First-principles data

Within DFT (r2SCAN), Co2GeS4 in I-42m, no. 121 is found to have a formation energy per atom of -0.50 eV per atom.
Within hybrid DFT (HSE06), ZrVSi in P4/nmm is found to have a formation energy per atom of -0.89 eV per atom.